BaEuAg$_2$Cu$_2$Ge$_4$ [C222, #21], [001] axis strained uniaxially by +2% / HISS (remark: doubtful) / density of states within about 0.2 eV of the Fermi level 0.294 states/eV per atom